First-principles data

| formula | system | theory | remark | energy barrier measured from the adsorbed state [eV] | ΔETS with reactants at infinite separation as reference [eV] | reverse activation barrier measured from the adsorbed final state [eV] | overall reaction barrier, maximum energy rise from any state to a subsequent state, including product desorption [eV] |
|---|---|---|---|---|---|---|---|
| silanol-terminated SiO₂(101) in the α-cristobalite structure, αOH = 4.9 OH/nm² (single silanols only) | reaction O-Co(iPr-amd)* + HCOOH → O-Co(O2CH)* + HiPr-amd (co-reactant's ligand exchange; following O-H* + Co(iPr-amd)2 → O-Co(iPr-amd)* + HiPr-amd; the grafted Co is bonded to one O and one OH of the surface; iPr-amd = N,N'-diisopropylacetamidinato), lateral cell area of 1.63 nm² | r2SCAN+rVV10 | this method missed its lab check on barriers; a lower path may exist; the reference surface isn't in its lowest form; the reference surface relaxed to a lower form | 0.16 | -0.59 | 0.89 | 1.74 |